Relaxed structures from a DFT study of SiH3CH3 adsorbed on Si-terminated NbSi2(10-12) precovered with 7.8 CH3 per nm²

They can include metastable forms and reference structures, such as a clean host or a free molecule. Learned potentials proposed many of the starting structures, and made any amorphous part.

A slab (C13H42Nb27Si61), relaxed in rev-vdW-DF2 with the first 45 atoms held:
143
Lattice="14.3393 0 0 -4.658 10.7008 0 0 0 27.5" pbc="T T F"
Si 10.837 1.617 6
Si 6.56 2.243 6.037
Si -0.275 5.184 6
Si 9.787 5.81 6.037
Si 2.952 8.751 6
Si -1.325 9.377 6.037
Si 13.782 0.504 6.487
Si 2.67 4.071 6.487
Si 5.897 7.638 6.487
Nb 8.364 0.541 6.881
Si 4.105 1.081 6.863
Nb 11.592 4.108 6.881
Si 7.332 4.648 6.863
Nb 0.479 7.674 6.881
Si 10.559 8.215 6.863
Nb 0.284 2.986 7.313
Nb 3.511 6.553 7.313
Nb 6.738 10.12 7.313
Nb 1.702 0.082 7.744
Nb 4.929 3.648 7.744
Nb 8.156 7.215 7.744
Si 9.119 3.031 7.763
Si -1.993 6.598 7.763
Si 1.234 10.165 7.763
Si 12.238 1.901 8.138
Si 1.126 5.468 8.138
Si 4.353 9.035 8.138
Si 6.803 2.023 8.588
Si 2.526 2.649 8.626
Si 10.03 5.59 8.588
Si 5.753 6.216 8.626
Si -1.082 9.157 8.588
Si 8.981 9.783 8.626
Si 9.748 0.911 9.076
Si -1.364 4.478 9.076
Si 1.863 8.045 9.076
Nb 4.331 0.947 9.47
Si 0.071 1.487 9.451
Nb 7.558 4.514 9.47
Si 3.298 5.054 9.451
Nb 10.785 8.081 9.47
Si 6.525 8.621 9.451
Nb 10.589 3.393 9.901
Nb -0.523 6.96 9.901
Nb 2.704 10.526 9.901
Nb 11.998 0.489 10.296
Si 5.097 3.412 10.327
Si 8.306 7.021 10.32
Nb 4.13 7.613 10.344
Nb 0.898 4.055 10.353
Si -2.777 10.569 10.359
Si 8.211 2.298 10.703
Si 11.403 5.867 10.668
Si 0.34 9.421 10.699
Si 2.763 2.4 11.115
Si 1.755 6.674 11.194
Si 4.936 10.232 11.171
Si 12.87 3.03 11.274
Si 5.949 5.989 11.32
Si 9.198 9.588 11.259
Si 5.735 1.257 11.639
Si 8.899 4.935 11.739
Si -2.196 8.506 11.765
Nb 0.355 1.313 12.041
Nb 3.527 4.899 12.026
Si -0.833 5.486 12.029
Nb 6.754 8.563 11.954
Si 10.443 1.907 12.122
Si 2.525 9.015 12.204
Nb 9.813 7.334 12.382
Nb 3.391 0.22 12.507
Nb 6.561 3.705 12.491
Nb 11.174 4.455 12.787
Nb 0.07 7.955 12.754
Si 12.06 0.316 12.944
Nb 7.933 0.923 12.916
Si 4.503 7.721 12.928
Si 4.236 2.627 13.105
Si 1.233 5.311 13.144
Si 7.449 6.385 13.309
Si -3.629 9.884 13.415
Si 8.986 3.218 13.487
Si 1.851 2.825 13.642
Si -2.213 6.736 13.643
Si 1.111 10.183 13.746
Si 5.226 9.968 13.787
H -1.099 3.995 14.137
H 3.836 5.385 14.126
H 11.718 2.957 14.295
H 6.365 4.014 14.333
C 4.099 6.465 14.313
Si 13.585 1.519 14.37
H 9.422 7.686 14.377
C 9.609 8.791 14.575
H 3.323 0.137 14.713
C 12.73 3.192 14.7
H 8.596 9.203 14.677
H 7.876 1.062 14.812
H 10.566 4.847 14.843
C -2.245 10.199 14.814
Si 6.775 2.415 14.88
C 0.913 6.055 14.893
H 3.273 6.882 14.9
H 0.671 7.147 14.899
C 9.736 4.098 15.01
H 4.982 6.389 14.958
C 7.293 6.454 15.249
H 0.05 5.551 15.343
H -1.901 9.269 15.275
H 1.79 0.056 15.53
H 8.951 4.7 15.475
H 6.71 7.342 15.527
C 1.926 3.073 15.561
H 1.766 5.948 15.574
C -2.146 6.829 15.589
H 10.098 8.743 15.559
H 2.117 8.814 15.575
C 1.385 9.638 15.591
H 4.532 1.395 15.749
H 10.107 3.359 15.733
H 6.834 5.564 15.698
H 8.288 6.587 15.7
C 5.468 9.802 15.685
H 12.613 3.497 15.752
H 2.716 3.796 15.815
H 7.663 3.039 15.923
H 0.977 3.442 15.98
H -1.939 5.815 15.965
H 11.209 7.118 15.984
H -1.389 7.499 16.02
H 6.439 9.361 15.957
H 10.057 0.107 16.128
C 5.346 2.044 16.089
H 2.172 2.122 16.057
H 4.663 9.19 16.125
H 0.461 9.274 16.069
C 13.644 0.856 16.161
H 1.805 10.432 16.22
H 4.919 3.028 16.346
H 9.435 10.573 16.32
H 12.608 0.819 16.537
H -0.152 1.586 16.781
H 5.775 1.624 17.012

A slab (C13H42Nb27Si61), relaxed in rev-vdW-DF2 with the first 45 atoms held:
143
Lattice="14.3393 0 0 -4.658 10.7008 0 0 0 27.5" pbc="T T F"
Si 10.837 1.617 6
Si 6.56 2.243 6.037
Si -0.275 5.184 6
Si 9.787 5.81 6.037
Si 2.952 8.751 6
Si -1.325 9.377 6.037
Si 13.782 0.504 6.487
Si 2.67 4.071 6.487
Si 5.897 7.638 6.487
Nb 8.364 0.541 6.881
Si 4.105 1.081 6.863
Nb 11.592 4.108 6.881
Si 7.332 4.648 6.863
Nb 0.479 7.674 6.881
Si 10.559 8.215 6.863
Nb 0.284 2.986 7.313
Nb 3.511 6.553 7.313
Nb 6.738 10.12 7.313
Nb 1.702 0.082 7.744
Nb 4.929 3.648 7.744
Nb 8.156 7.215 7.744
Si 9.119 3.031 7.763
Si -1.993 6.598 7.763
Si 1.234 10.165 7.763
Si 12.238 1.901 8.138
Si 1.126 5.468 8.138
Si 4.353 9.035 8.138
Si 6.803 2.023 8.588
Si 2.526 2.649 8.626
Si 10.03 5.59 8.588
Si 5.753 6.216 8.626
Si -1.082 9.157 8.588
Si 8.981 9.783 8.626
Si 9.748 0.911 9.076
Si -1.364 4.478 9.076
Si 1.863 8.045 9.076
Nb 4.331 0.947 9.47
Si 0.071 1.487 9.451
Nb 7.558 4.514 9.47
Si 3.298 5.054 9.451
Nb 10.785 8.081 9.47
Si 6.525 8.621 9.451
Nb 10.589 3.393 9.901
Nb -0.523 6.96 9.901
Nb 2.704 10.526 9.901
Nb 12.009 0.487 10.293
Si 5.057 3.434 10.335
Si 8.321 6.998 10.317
Nb 4.133 7.644 10.282
Si -2.773 10.597 10.345
Nb 0.913 4.066 10.405
Si 8.194 2.293 10.685
Si 11.423 5.864 10.676
Si 0.328 9.419 10.715
Si 1.747 6.672 11.098
Si 4.953 10.21 11.131
Si 5.967 6.011 11.219
Si 9.161 9.541 11.243
Si 12.835 3.055 11.282
Si 2.667 2.461 11.479
Si 5.625 1.361 11.842
Si 8.917 4.896 11.789
Si -2.159 8.466 11.774
Nb 0.233 1.301 11.988
Nb 3.571 5.025 11.954
Si -0.77 5.439 12.044
Nb 6.734 8.532 11.975
Si 10.38 1.895 12.134
Si 2.547 8.996 12.121
Nb 6.581 3.789 12.379
Nb 9.823 7.31 12.414
Nb 3.313 0.153 12.55
Nb 7.952 0.802 12.768
Nb 11.168 4.442 12.808
Si 4.453 7.578 12.845
Nb 0.179 7.88 12.835
Si 12.048 0.32 12.93
Si 1.292 4.984 13.231
Si 7.426 6.333 13.174
Si -3.733 9.834 13.174
Si 4.239 2.9 13.352
Si -2.182 6.71 13.537
Si 1.032 10.256 13.546
Si 8.872 3.071 13.607
Si 5.239 9.967 13.761
Si 2.457 6.997 13.962
H -1.519 4.032 14.245
Si 13.562 1.642 14.34
H 11.4 2.854 14.462
H 6.368 4.305 14.533
H 9.573 7.732 14.498
C 9.845 8.833 14.628
C 6.688 5.383 14.669
C 12.423 3.136 14.777
C 3.013 0.146 14.885
H 7.635 0.806 14.886
H 1.04 3.169 14.928
H -0.245 7.979 14.92
H 8.891 9.297 14.918
C 1.012 4.268 14.992
H 5.775 5.9 15
C 6.659 0.233 15.051
H 2.228 0.886 15.112
C -1.181 7.333 15.052
C 4.129 3.029 15.266
H -1.979 9.89 15.312
H 3.903 0.431 15.462
C 9.185 3.434 15.478
H 4.17 4.101 15.508
H 0.079 4.579 15.476
H 7.417 5.35 15.489
H -3.809 8.82 15.487
H 6.044 0.929 15.635
H 1.851 4.583 15.624
H -0.849 6.47 15.645
C 5.549 9.668 15.634
H 3.213 2.607 15.692
H 9.657 4.405 15.7
H -1.809 7.975 15.684
H 2.299 10.09 15.69
H 4.988 2.547 15.756
H 12.377 3.411 15.843
C 2.782 6.989 15.848
H 6.204 8.8 15.806
H 9.828 2.638 15.884
H 8.22 3.385 16.007
C 13.832 0.946 16.106
H 3.537 6.243 16.142
H 3.158 7.977 16.149
H 6.035 10.564 16.054
H 0.292 0.203 16.194
H 4.609 9.514 16.184
H 1.856 6.791 16.41
H 12.905 0.525 16.53
H -0.226 1.809 16.734
H 8.148 7.622 16.732
H 10.796 6.129 16.822
C 8.375 7.177 17.712
H 7.85 6.213 17.782
Si 10.225 6.953 17.934
H -3.412 8.273 17.926
H 7.966 7.842 18.487
H 10.529 6.267 19.225

A slab (C13H42Nb27Si61), relaxed in rev-vdW-DF2 with the first 45 atoms held:
143
Lattice="14.3393 0 0 -4.658 10.7008 0 0 0 27.5" pbc="T T F"
Si 10.837 1.617 6
Si 6.56 2.243 6.037
Si -0.275 5.184 6
Si 9.787 5.81 6.037
Si 2.952 8.751 6
Si -1.325 9.377 6.037
Si 13.782 0.504 6.487
Si 2.67 4.071 6.487
Si 5.897 7.638 6.487
Nb 8.364 0.541 6.881
Si 4.105 1.081 6.863
Nb 11.592 4.108 6.881
Si 7.332 4.648 6.863
Nb 0.479 7.674 6.881
Si 10.559 8.215 6.863
Nb 0.284 2.986 7.313
Nb 3.511 6.553 7.313
Nb 6.738 10.12 7.313
Nb 1.702 0.082 7.744
Nb 4.929 3.648 7.744
Nb 8.156 7.215 7.744
Si 9.119 3.031 7.763
Si -1.993 6.598 7.763
Si 1.234 10.165 7.763
Si 12.238 1.901 8.138
Si 1.126 5.468 8.138
Si 4.353 9.035 8.138
Si 6.803 2.023 8.588
Si 2.526 2.649 8.626
Si 10.03 5.59 8.588
Si 5.753 6.216 8.626
Si -1.082 9.157 8.588
Si 8.981 9.783 8.626
Si 9.748 0.911 9.076
Si -1.364 4.478 9.076
Si 1.863 8.045 9.076
Nb 4.331 0.947 9.47
Si 0.071 1.487 9.451
Nb 7.558 4.514 9.47
Si 3.298 5.054 9.451
Nb 10.785 8.081 9.47
Si 6.525 8.621 9.451
Nb 10.589 3.393 9.901
Nb -0.523 6.96 9.901
Nb 2.704 10.526 9.901
Nb 12.015 0.477 10.301
Nb 0.898 4.07 10.305
Si 8.307 7.021 10.316
Nb 4.122 7.615 10.265
Si -2.804 10.557 10.316
Si 5.13 3.466 10.37
Si 8.224 2.268 10.697
Si 11.43 5.873 10.682
Si 0.329 9.421 10.678
Si 12.841 3.079 11.129
Si 5.982 6.024 11.139
Si 2.696 2.423 11.219
Si 1.716 6.633 11.271
Si 9.207 9.576 11.295
Si 4.935 10.186 11.279
Si 8.877 4.91 11.748
Si 5.742 1.378 11.799
Si -2.212 8.464 11.786
Nb 6.798 8.518 11.947
Nb 0.308 1.419 11.961
Si 10.415 1.858 12.124
Nb 3.531 4.949 12.066
Si -0.739 5.481 12.135
Si 2.503 9 12.16
Nb 3.382 0.176 12.35
Nb 9.793 7.295 12.397
Nb 6.443 3.897 12.677
Nb 11.193 4.38 12.754
Nb 0.045 8.027 12.786
Si 12.372 0.556 12.861
Nb 7.977 0.884 12.859
Si 0.948 3.92 12.927
Si 4.459 7.808 12.855
Si 4.116 2.646 13.138
Si 7.479 6.327 13.272
Si -3.638 9.929 13.28
Si 8.906 3.2 13.494
Si -2.236 6.674 13.619
Si 1.061 10.267 13.661
Si -1.184 2.842 13.75
H 7.033 8.903 14
Si 4.955 5.78 14.063
C 7.102 10.022 14.185
H 1.963 7.614 14.326
H 3.119 0.55 14.425
Si 2.336 5.136 14.456
H 0.395 6.638 14.5
H 6.104 10.329 14.516
C 3.345 1.657 14.583
H 9.519 7.307 14.596
H 8.94 0.78 14.695
H 2.365 2.079 14.84
C 1.448 6.782 14.845
C 8.528 6.803 14.83
H 10.806 4.453 14.884
C 6.249 3.271 15
C 9.951 3.709 15.021
H 7.805 10.068 15.031
H 6.451 2.192 15.119
C -3.8 9.843 15.2
H 10.411 2.81 15.449
H 7.985 7.562 15.414
H 4.003 1.65 15.463
H 5.292 3.462 15.513
H 8.794 5.971 15.492
C -1.913 6.912 15.511
H 0.802 0.167 15.597
C -1.003 2.539 15.646
H 7.02 3.807 15.578
H 9.666 9.284 15.561
H -2.905 9.365 15.621
C 0.778 10.085 15.578
H 9.326 4.189 15.788
H -1.354 7.816 15.796
H -0.231 9.682 15.754
H -0.016 2.125 15.898
H -1.341 6.038 15.863
C 5.061 6.264 15.912
H 1.388 7.036 15.915
H 3.833 9.367 15.941
H 12.573 1.834 16.01
H -2.878 6.926 16.043
H 1.506 9.382 16.006
Si 8.685 0.136 16.078
H 5.521 0.333 16.124
H 5.943 6.906 16.054
H -1.135 3.488 16.191
C 2.414 4.326 16.188
H 4.176 6.841 16.216
H 3.199 3.572 16.314
H 1.448 3.866 16.446
H 5.162 5.389 16.568
H 7.516 0.823 16.679
H 11.096 0.025 16.822
H 2.601 5.129 16.916
C 10.169 0.496 17.172
H 10.339 1.575 17.289
H 9.94 0.088 18.17

A slab (C13H42Nb27Si61), relaxed in rev-vdW-DF2 with the first 45 atoms held:
143
Lattice="14.3393 0 0 -4.658 10.7008 0 0 0 27.5" pbc="T T F"
Si 10.837 1.617 6
Si 6.56 2.243 6.037
Si -0.275 5.184 6
Si 9.787 5.81 6.037
Si 2.952 8.751 6
Si -1.325 9.377 6.037
Si 13.782 0.504 6.487
Si 2.67 4.071 6.487
Si 5.897 7.638 6.487
Nb 8.364 0.541 6.881
Si 4.105 1.081 6.863
Nb 11.592 4.108 6.881
Si 7.332 4.648 6.863
Nb 0.479 7.674 6.881
Si 10.559 8.215 6.863
Nb 0.284 2.986 7.313
Nb 3.511 6.553 7.313
Nb 6.738 10.12 7.313
Nb 1.702 0.082 7.744
Nb 4.929 3.648 7.744
Nb 8.156 7.215 7.744
Si 9.119 3.031 7.763
Si -1.993 6.598 7.763
Si 1.234 10.165 7.763
Si 12.238 1.901 8.138
Si 1.126 5.468 8.138
Si 4.353 9.035 8.138
Si 6.803 2.023 8.588
Si 2.526 2.649 8.626
Si 10.03 5.59 8.588
Si 5.753 6.216 8.626
Si -1.082 9.157 8.588
Si 8.981 9.783 8.626
Si 9.748 0.911 9.076
Si -1.364 4.478 9.076
Si 1.863 8.045 9.076
Nb 4.331 0.947 9.47
Si 0.071 1.487 9.451
Nb 7.558 4.514 9.47
Si 3.298 5.054 9.451
Nb 10.785 8.081 9.47
Si 6.525 8.621 9.451
Nb 10.589 3.393 9.901
Nb -0.523 6.96 9.901
Nb 2.704 10.526 9.901
Nb 12.009 0.487 10.292
Si 5.057 3.433 10.336
Si 8.321 6.998 10.317
Nb 4.133 7.644 10.283
Si -2.773 10.597 10.345
Nb 0.913 4.066 10.405
Si 8.194 2.292 10.686
Si 11.423 5.864 10.676
Si 0.327 9.419 10.714
Si 1.748 6.671 11.098
Si 4.953 10.21 11.132
Si 5.967 6.011 11.221
Si 9.161 9.542 11.244
Si 12.835 3.054 11.28
Si 2.667 2.461 11.481
Si 5.625 1.36 11.844
Si 8.917 4.896 11.789
Si -2.162 8.468 11.774
Nb 0.233 1.3 11.987
Nb 3.571 5.025 11.955
Si -0.77 5.438 12.043
Nb 6.735 8.532 11.974
Si 10.381 1.895 12.132
Si 2.546 8.996 12.12
Nb 6.58 3.789 12.38
Nb 9.821 7.311 12.415
Nb 3.312 0.152 12.552
Nb 7.953 0.8 12.771
Nb 11.168 4.44 12.807
Si 4.452 7.581 12.847
Nb 0.177 7.881 12.833
Si 12.051 0.321 12.928
Si 1.292 4.983 13.232
Si 7.426 6.336 13.175
Si -3.736 9.834 13.178
Si 4.239 2.901 13.353
Si -2.183 6.71 13.533
Si 1.032 10.255 13.547
Si 8.871 3.069 13.603
Si 5.248 9.97 13.765
Si 2.454 6.998 13.962
H -1.512 4.032 14.237
Si 13.568 1.644 14.338
H 11.407 2.849 14.442
H 9.554 7.739 14.499
H 6.394 4.321 14.561
C 9.84 8.834 14.634
C 6.692 5.405 14.684
C 12.426 3.136 14.767
C 3.014 0.145 14.888
H 7.636 0.805 14.888
H 1.043 3.167 14.927
H -0.244 7.988 14.912
H 8.89 9.301 14.931
C 1.013 4.267 14.992
H 5.771 5.916 14.999
C -1.175 7.334 15.044
C 6.66 0.23 15.052
H 2.232 0.887 15.114
C 4.132 3.03 15.267
H -1.979 9.89 15.315
H 3.905 0.429 15.463
C 9.209 3.456 15.464
H 4.173 4.102 15.508
H 0.081 4.574 15.481
H 7.417 5.4 15.511
H -3.815 8.809 15.494
H 6.045 0.925 15.637
H 1.853 4.581 15.624
H -0.827 6.471 15.63
C 5.579 9.663 15.633
H 3.218 2.607 15.695
H 9.7 4.422 15.663
H -1.797 7.973 15.685
H 2.302 10.088 15.691
H 4.993 2.549 15.755
H 12.373 3.41 15.832
H 6.321 8.863 15.785
H 9.841 2.655 15.876
C 2.763 6.992 15.85
H 8.249 3.437 16.004
C 13.833 0.956 16.107
H 5.969 10.594 16.076
H 0.295 0.215 16.198
H 3.533 6.264 16.151
H 3.113 7.989 16.157
H 4.659 9.398 16.174
H 1.837 6.773 16.403
H 12.906 0.534 16.527
H 10.605 6.512 16.575
H -0.23 1.822 16.732
C 10.485 6.438 17.667
H -1.691 4.702 17.864
H 9.703 5.691 17.87
H 10.131 7.411 18.039
H -1.215 7.023 18.342
Si -2.239 5.946 18.49
H -2.444 5.686 19.945

A slab (C13H42Nb27Si61), relaxed in rev-vdW-DF2 with the first 45 atoms held:
143
Lattice="14.3393 0 0 -4.658 10.7008 0 0 0 27.5" pbc="T T F"
Si 10.837 1.617 6
Si 6.56 2.243 6.037
Si -0.275 5.184 6
Si 9.787 5.81 6.037
Si 2.952 8.751 6
Si -1.325 9.377 6.037
Si 13.782 0.504 6.487
Si 2.67 4.071 6.487
Si 5.897 7.638 6.487
Nb 8.364 0.541 6.881
Si 4.105 1.081 6.863
Nb 11.592 4.108 6.881
Si 7.332 4.648 6.863
Nb 0.479 7.674 6.881
Si 10.559 8.215 6.863
Nb 0.284 2.986 7.313
Nb 3.511 6.553 7.313
Nb 6.738 10.12 7.313
Nb 1.702 0.082 7.744
Nb 4.929 3.648 7.744
Nb 8.156 7.215 7.744
Si 9.119 3.031 7.763
Si -1.993 6.598 7.763
Si 1.234 10.165 7.763
Si 12.238 1.901 8.138
Si 1.126 5.468 8.138
Si 4.353 9.035 8.138
Si 6.803 2.023 8.588
Si 2.526 2.649 8.626
Si 10.03 5.59 8.588
Si 5.753 6.216 8.626
Si -1.082 9.157 8.588
Si 8.981 9.783 8.626
Si 9.748 0.911 9.076
Si -1.364 4.478 9.076
Si 1.863 8.045 9.076
Nb 4.331 0.947 9.47
Si 0.071 1.487 9.451
Nb 7.558 4.514 9.47
Si 3.298 5.054 9.451
Nb 10.785 8.081 9.47
Si 6.525 8.621 9.451
Nb 10.589 3.393 9.901
Nb -0.523 6.96 9.901
Nb 2.704 10.526 9.901
Nb 0.895 4.07 10.27
Si 8.31 6.996 10.322
Si -2.812 10.562 10.326
Nb 11.999 0.497 10.396
Si 5.129 3.453 10.359
Nb 4.119 7.642 10.357
Si 8.152 2.294 10.694
Si 11.46 5.854 10.708
Si 0.308 9.424 10.675
Si 12.87 3.086 11.085
Si 5.974 5.985 11.107
Si 1.769 6.672 11.171
Si 2.714 2.433 11.254
Si 9.163 9.564 11.264
Si 4.975 10.222 11.287
Si 5.681 1.36 11.715
Si 8.941 4.923 11.743
Si -2.218 8.484 11.828
Nb 0.299 1.389 11.962
Si 10.292 1.869 12.015
Nb 3.532 4.952 12.001
Nb 6.733 8.382 12.004
Si 2.46 9.049 12.113
Si -0.649 5.471 12.176
Nb 3.37 0.179 12.377
Nb 9.808 7.313 12.381
Nb 6.513 3.762 12.617
Si 1.155 3.874 12.814
Nb 11.301 4.313 12.793
Nb 0.112 7.995 12.784
Nb 7.894 0.924 12.889
Si 12.308 1.185 13.108
Si 4.055 2.706 13.291
Si 4.485 8.791 13.278
Si -3.64 10.012 13.394
Si 8.986 3.243 13.51
Si 7.617 6.236 13.533
Si 1.035 10.288 13.605
Si 5.201 6.017 13.716
Si 1.704 6.072 13.708
Si -2.181 6.684 13.673
Si -0.864 3.164 13.901
H 9.632 7.78 14.416
H 6.822 9.892 14.418
H 6.063 3.493 14.477
H 3.323 0.288 14.583
C 11.642 0.262 14.647
C 9.686 8.896 14.589
H 8.31 1.005 14.746
H 8.649 9.217 14.696
C -2.278 10.419 14.76
H 10.657 0.65 14.95
H 11.071 4.254 14.877
H 0.222 8.177 14.933
Si 6.984 2.167 15.001
H 2.277 2.791 15.033
C 10.088 3.69 15.011
C 3.376 2.798 15.09
C 0.735 9.171 15.15
C 4.266 8.871 15.194
H -1.993 9.511 15.3
H 1.796 0.382 15.419
C 8.058 6.242 15.425
H 12.346 0.331 15.49
H 10.375 2.745 15.493
H 3.697 3.742 15.545
H 3.8 9.826 15.455
C 1.578 5.89 15.625
C 5.067 5.937 15.643
H 9.143 6.232 15.582
C -2.162 6.781 15.606
H 3.639 8.05 15.562
H 10.167 8.912 15.58
H 3.678 1.977 15.745
H 9.547 4.307 15.732
H 5.245 8.805 15.69
H 1.661 8.905 15.67
C -0.593 2.887 15.778
H 7.86 3.017 15.878
H 0.51 5.908 15.889
H 4.013 5.953 15.935
H 7.672 7.17 15.873
H 0.043 9.645 15.858
H 0.067 2.024 15.956
H 2.017 4.958 16.001
H 5.502 4.982 15.971
H 7.622 5.388 15.958
H -1.622 5.887 15.958
H 11.159 6.724 16.021
H -1.663 7.66 16.037
H 2.046 6.738 16.146
H -0.132 3.769 16.245
H 5.582 6.742 16.176
H 5.131 0.832 16.26
H 12.787 2.697 16.284
C 5.989 1.474 16.468
H 6.726 0.881 17.038
H 5.669 2.311 17.107

A slab (C13H42Nb27Si61), relaxed in rev-vdW-DF2 with the first 45 atoms held:
143
Lattice="14.3393 0 0 -4.658 10.7008 0 0 0 27.5" pbc="T T F"
Si 10.837 1.617 6
Si 6.56 2.243 6.037
Si -0.275 5.184 6
Si 9.787 5.81 6.037
Si 2.952 8.751 6
Si -1.325 9.377 6.037
Si 13.782 0.504 6.487
Si 2.67 4.071 6.487
Si 5.897 7.638 6.487
Nb 8.364 0.541 6.881
Si 4.105 1.081 6.863
Nb 11.592 4.108 6.881
Si 7.332 4.648 6.863
Nb 0.479 7.674 6.881
Si 10.559 8.215 6.863
Nb 0.284 2.986 7.313
Nb 3.511 6.553 7.313
Nb 6.738 10.12 7.313
Nb 1.702 0.082 7.744
Nb 4.929 3.648 7.744
Nb 8.156 7.215 7.744
Si 9.119 3.031 7.763
Si -1.993 6.598 7.763
Si 1.234 10.165 7.763
Si 12.238 1.901 8.138
Si 1.126 5.468 8.138
Si 4.353 9.035 8.138
Si 6.803 2.023 8.588
Si 2.526 2.649 8.626
Si 10.03 5.59 8.588
Si 5.753 6.216 8.626
Si -1.082 9.157 8.588
Si 8.981 9.783 8.626
Si 9.748 0.911 9.076
Si -1.364 4.478 9.076
Si 1.863 8.045 9.076
Nb 4.331 0.947 9.47
Si 0.071 1.487 9.451
Nb 7.558 4.514 9.47
Si 3.298 5.054 9.451
Nb 10.785 8.081 9.47
Si 6.525 8.621 9.451
Nb 10.589 3.393 9.901
Nb -0.523 6.96 9.901
Nb 2.704 10.526 9.901
Nb 12.013 0.498 10.311
Si 5.08 3.442 10.316
Nb 0.89 4.045 10.259
Si 8.309 6.999 10.323
Nb 4.13 7.619 10.314
Si -2.758 10.606 10.371
Si 8.201 2.297 10.695
Si 11.425 5.84 10.685
Si 0.336 9.418 10.69
Si 2.757 2.454 11.135
Si 4.952 10.221 11.147
Si 1.721 6.61 11.226
Si 9.152 9.563 11.24
Si 12.815 3.05 11.279
Si 5.971 6.024 11.316
Si 5.648 1.316 11.794
Si 8.903 4.899 11.765
Si -2.155 8.504 11.769
Nb 3.563 4.954 11.95
Nb 6.758 8.557 11.97
Nb 0.311 1.375 12.068
Si 10.4 1.913 12.141
Si -0.732 5.399 12.084
Si 2.499 9.001 12.099
Nb 6.554 3.742 12.393
Nb 9.825 7.325 12.381
Nb 3.223 0.338 12.684
Nb 7.967 0.809 12.796
Si 1.222 4.242 12.843
Nb 11.144 4.43 12.847
Nb 0.075 7.951 12.777
Si 12.073 0.324 12.946
Si 4.451 7.725 12.892
Si -3.749 9.776 13.162
Si 4.253 2.774 13.269
Si 7.451 6.363 13.296
Si -2.158 6.681 13.519
Si 8.838 3.131 13.554
Si 1.002 10.235 13.562
Si 5.277 9.982 13.788
H 3.543 5.451 14.038
Si 1.749 2.216 14.052
C 3.787 6.538 14.248
H 11.647 2.954 14.347
H -1.151 3.992 14.334
Si 13.518 1.509 14.474
H 9.644 7.665 14.47
H 6.296 3.686 14.609
H 2.842 6.952 14.636
C 9.885 8.767 14.637
C 5.283 3.234 14.841
C 12.638 3.166 14.817
H 7.546 0.847 14.935
H -0.201 7.885 14.93
H 10.346 4.77 14.995
C -1.104 7.193 15.049
H 8.928 9.184 14.974
C 6.694 0.097 15.072
C 9.567 3.963 15.125
H 4.522 6.484 15.065
C -1.615 10.664 15.071
C 7.166 6.373 15.214
H -1.273 9.649 15.294
H 4.76 4.024 15.4
H 5.51 2.401 15.517
H -0.699 6.257 15.466
H 6.529 7.231 15.463
H -3.734 8.742 15.469
H 2.491 9.915 15.541
H 2.055 0.059 15.551
H 3.714 0.653 15.608
H 8.751 4.477 15.648
H 6.708 5.468 15.635
H 8.131 6.534 15.717
C 5.492 9.74 15.69
H 6.051 0.595 15.81
H 9.999 3.203 15.791
H -1.686 7.714 15.821
C 1.817 2.811 15.874
H 12.461 3.417 15.874
H 2.685 3.476 15.994
H 6.456 9.282 15.954
H 0.917 3.397 16.11
H 4.687 9.112 16.106
H 10.088 0.026 16.18
C 13.597 0.733 16.22
H 0.059 0.002 16.373
H 12.639 0.26 16.482
H 1.909 1.989 16.595
H -0.58 1.561 16.927
H 8.39 1.759 17.276
H 6.851 1.996 18.131
C 7.944 2.052 18.238
H 8.213 3.1 18.435
H 3.522 10.209 19.329
Si 8.54 0.927 19.623
H 10.024 1.015 19.763
H 7.919 1.314 20.923
